Computed values

Compound	Space group	Method	Result
Na2ReO3	P63/mcm	DFT-r2SCAN	net spin moment 0.00 μ_B/atom
UCo2Ge2	I4/mmm	DFT-r2SCAN	highest magnetic moment on any atom 2.30 μB; magnetisation μ$_{0M}$ 0.04 T; abs((N_↑ − N_↓)/(N_↑ + N_↓)) at E$_F$ 11 %; energy of the lowest non-ferromagnetic order relative to the ferromagnetic state -70 meV per magnetic atom